Computed values

| crystal | space group | method | formation energy [eV/atom] |
|---|---|---|---|
| orthorhombic CaPbSr | Pnma | DFT-r2SCAN | -0.8 |